{"formula": "SiN:H (amorphous, H content 20 at.%, model Si44N62H26)", "case": "reaction Si-N + HF → Si-F + H-N of one molecule with one Si-N bond, at one 1.78 Å bond picked for a low transition state, with the attacked Si bonded to 4 N, and the leaving N to 1 H and 2 Si at angles of 112° and 133° to the bond, with the molecule beside it, before it reacts", "xc": "r2SCAN+rVV10", "remark": "the glass is a bond-switching model", "interatomic distance from the attacked Si center to the leaving-group N [Å]": 1.77, "internuclear distance r between the attacked silicon and the fluorine of the attacking molecule [Å]": 3.69, "distance between the F of the molecule and the transferred H [Å]": 1.00, "N(leaving)–H(transferred) distance [Å]": 3.75}
{"formula": "Si2N2O with an amorphous structure", "case": "reaction Si-N + H2O → Si-OH + H-N of one molecule with one Si-N bond, at one 1.75 Å bond picked as typical, with the attacked Si bonded to 4 N, and the leaving N to 3 Si at angles of 90° and 151° to the bond, with the molecule beside it, before it reacts", "xc": "r2SCAN+rVV10", "remark": "a learned potential made the glass; other bonds change too", "interatomic distance from the attacked Si center to the leaving-group N [Å]": 1.75, "internuclear distance r between the attacked silicon and the oxygen of the attacking molecule [Å]": 3.82, "distance between the O of the molecule and the transferred H [Å]": 0.98, "N(leaving)–H(transferred) distance [Å]": 3.13}
{"formula": "amorphous SiBCN network in which 8% of the atoms are hydrogen (simulation cell Si28B24N54C8H10)", "case": "reaction Si-N + HF → Si-F + H-N of one molecule with one Si-N bond, at one 1.8 Å bond picked for a low transition state, with the attacked Si bonded to 3 N and 1 C, and the leaving N to 3 Si at angles of 100° and 107° to the bond, with the molecule beside it, before it reacts", "xc": "r2SCAN+rVV10", "remark": "the glass is a bond-switching model", "interatomic distance from the attacked Si center to the leaving-group N [Å]": 1.83, "internuclear distance r between the attacked silicon and the fluorine of the attacking molecule [Å]": 3.55, "distance between the F of the molecule and the transferred H [Å]": 1.01, "N(leaving)–H(transferred) distance [Å]": 1.53}
{"formula": "amorphous SiCN:H dielectric whose H atomic fraction is 39% (represented by Si36N22C28H54)", "case": "reaction Si-N + H2O → Si-OH + H-N of one molecule with one Si-N bond, at one 1.77 Å bond picked for a low transition state, with the attacked Si bonded to 2 N and 2 C, and the leaving N to 1 H and 2 Si at angles of 116° and 118° to the bond, in the product", "xc": "r2SCAN+rVV10", "remark": "the glass is a bond-switching model", "interatomic distance from the attacked Si center to the leaving-group N [Å]": 3.08, "internuclear distance r between the attacked silicon and the oxygen of the attacking molecule [Å]": 1.64, "distance between the O of the molecule and the transferred H [Å]": 2.54, "N(leaving)–H(transferred) distance [Å]": 1.02}
{"formula": "Si4O5N2 with an amorphous structure", "case": "reaction Si-N + HF → Si-F + H-N of one molecule with one Si-N bond, at one 1.84 Å bond picked for a low product, with the attacked Si bonded to 3 O and 1 N, and the leaving N to 3 Si at angles of 110° and 142° to the bond, with the molecule beside it, before it reacts", "xc": "r2SCAN+rVV10", "remark": "a learned potential made the glass", "interatomic distance from the attacked Si center to the leaving-group N [Å]": 1.87, "internuclear distance r between the attacked silicon and the fluorine of the attacking molecule [Å]": 2.30, "distance between the F of the molecule and the transferred H [Å]": 0.99, "N(leaving)–H(transferred) distance [Å]": 3.42}
{"formula": "amorphous SiOCN network in which 11% of the atoms are hydrogen (simulation cell Si40O40N18C10H14)", "case": "reaction Si-N + H2O → Si-OH + H-N of one molecule with one Si-N bond, at one 1.75 Å bond picked for a low product, with the attacked Si bonded to 2 O and 2 N, and the leaving N to 3 Si at angles of 125° and 126° to the bond, with the molecule beside it, before it reacts", "xc": "r2SCAN+rVV10", "remark": "the glass is a bond-switching model", "interatomic distance from the attacked Si center to the leaving-group N [Å]": 1.76, "internuclear distance r between the attacked silicon and the oxygen of the attacking molecule [Å]": 3.51, "distance between the O of the molecule and the transferred H [Å]": 0.97, "N(leaving)–H(transferred) distance [Å]": 4.62}
{"formula": "Hf2Si2O5N2 with an amorphous structure", "case": "reaction Si-N + NH3 → Si-NH2 + H-N of one molecule with one Si-N bond, at one 1.72 Å bond picked as typical, with the attacked Si bonded to 2 O and 2 N, and the leaving N to 3 Si at angles of 109° and 128° to the bond, in the product", "xc": "r2SCAN+rVV10", "remark": "a learned potential made the glass; other bonds change too; the attacked bond doesn't fully break", "interatomic distance from the attacked Si center to the leaving-group N [Å]": 1.86, "internuclear distance r between the attacked silicon and the nitrogen of the attacking molecule [Å]": 1.83, "distance between the N of the molecule and the transferred H [Å]": 2.34, "N(leaving)–H(transferred) distance [Å]": 1.04}
{"formula": "silicon-rich amorphous SiN:H network in which H makes up 13% of the atoms (Si52N56H16 cell)", "case": "reaction Si-N + HF → Si-F + H-N of one molecule with one Si-N bond, at one 1.75 Å bond picked for a low transition state, with the attacked Si bonded to 3 N and 1 Si, and the leaving N to 3 Si at angles of 113° and 116° to the bond, at the transition state", "xc": "r2SCAN+rVV10", "remark": "the glass is a bond-switching model; the attacked bond doesn't fully break", "interatomic distance from the attacked Si center to the leaving-group N [Å]": 1.82, "internuclear distance r between the attacked silicon and the fluorine of the attacking molecule [Å]": 2.56, "distance between the F of the molecule and the transferred H [Å]": 1.22, "N(leaving)–H(transferred) distance [Å]": 1.22}